At the r2SCAN meta-GGA level, interstitially incorporated Sb in amorphous Ti<sub>37</sub>Al<sub>27</sub>C<sub>36</sub> (largest-void insertion with ionic relaxation, mean of the per-site values) (remark: a learned potential made the glass) shows a magnetic moment of Sb at rest of 0 μ_B and a shortest interatomic distance from Sb after relaxation of 2.66 Å.